{"compound": "MgSiTeO5", "space_group": "Cmcm, No. 63", "method": "r2SCAN+rVV10", "average volume per atom [A^3/atom]": 12.9}
{"compound": "FeLuC", "space_group": "P4_2/mmc, No. 131", "method": "DFT-r2SCAN", "net spin moment [Bohr magnetons per atom]": 0.00}
{"compound": "Fe5V12B2", "space_group": "Amm2, No. 38", "method": "DFT-r2SCAN", "average volume per atom [A^3/atom]": 12.0}
{"compound": "LuZrO3F", "space_group": "R3m", "method": "DFT-r2SCAN", "bulk modulus B [GPa]": 202}
{"compound": "Ca7Li8Rb2B54F8", "space_group": "P4mm, No. 99", "method": "r2SCAN+rVV10", "density [g/cc]": 2.57, "energy above the lowest-energy combination of other phases [meV per atom]": 34, "E_coh per atom [eV/atom]": 5.70}
{"compound": "LaYCo2C2", "space_group": "P42/mcm", "method": "DFT-r2SCAN", "maximum local magnetic moment [μB]": 1.29, "μ0M [T]": 0.00, "abs((N_↑ − N_↓)/(N_↑ + N_↓)) at EF [%]": 0.00, "energy advantage of parallel spin alignment over the best alternative arrangement [meV per magnetic atom]": -84}
{"compound": "GaInNi2O5", "space_group": "P6_3/mmc, No. 194", "method": "r2SCAN+U", "density [g/cc]": 6.52, "energy above the lowest-energy combination of other phases [meV per atom]": 167}
{"compound": "BeAl2SiN4", "space_group": "Pc", "system": "(010) surface", "method": "DFT-r2SCAN", "γ_surf [J/m^2]": 1.87}
{"compound": "Mn2LiF9", "space_group": "P321, No. 150", "method": "DFT-r2SCAN", "net spin moment [Bohr magnetons per atom]": 0.00}
{"compound": "SrGeO2", "space_group": "P-1, No. 2", "method": "DFT-r2SCAN", "net spin moment [Bohr magnetons per atom]": 0.00}
{"compound": "Pd3RuP5", "space_group": "P1, No. 1", "method": "r2SCAN+rVV10", "density [g/cc]": 6.37, "energy above the lowest-energy combination of other phases [meV per atom]": 270, "E_coh per atom [eV/atom]": 4.49, "electronic DOS g(EF) [per eV per atom]": 0.36}
{"compound": "InCu5Te4", "space_group": "P3m1, No. 156", "method": "r2SCAN+rVV10", "formation enthalpy [eV/atom]": -0.12}
{"compound": "W3O5", "space_group": "P2_1/c, No. 14", "method": "DFT-r2SCAN", "average volume per atom [A^3/atom]": 12.6}
{"compound": "FeOsO4", "space_group": "P21212", "method": "r2SCAN+U", "average volume per atom [A^3/atom]": 10.5}
{"compound": "MoNi2BiO4NF2(110) surface", "space_group": "Cm, No. 8", "method": "r2SCAN+rVV10", "remark": "may be polar", "γ_surf [J/m^2]": 0.87}
{"compound": "GaPt3Fe4", "space_group": "I4/mmm, No. 139", "method": "DFT-r2SCAN", "formation enthalpy [eV/atom]": -0.33}
{"compound": "AlGe3N5", "space_group": "C2/m, No. 12", "method": "DFT-r2SCAN", "theoretical minimum direct band gap [eV]": 1.73}
{"compound": "AlAuSi2", "space_group": "Cmc2_1, No. 36", "method": "DFT-r2SCAN", "net spin moment [Bohr magnetons per atom]": 0.00}
{"compound": "CuSi2O5", "space_group": "P2/m, No. 10", "method": "r2SCAN+U+rVV10", "shear modulus G [GPa]": 38, "modulus of elasticity [GPa]": 94}
{"compound": "MoCeO3", "space_group": "Pnma, No. 62", "method": "r2SCAN+U", "remark": "the magnetic order is undecided", "net spin moment [Bohr magnetons per atom]": 0.20}
{"compound": "Al2BeGe2As4", "space_group": "Pc, No. 7", "method": "r2SCAN+rVV10", "net spin moment [Bohr magnetons per atom]": 0.00}
{"compound": "Ni2Se3", "space_group": "R-3, No. 148", "method": "r2SCAN+rVV10", "formation enthalpy [eV/atom]": -0.34}
{"compound": "V3Cu2O6", "space_group": "P-1, No. 2", "method": "r2SCAN+U", "theoretical bandgap energy [eV]": 0.63}
{"compound": "GeRu2O7", "space_group": "C222_1, No. 20", "method": "r2SCAN+rVV10", "density [g/cc]": 6.38, "E_coh per atom [eV/atom]": 5.06}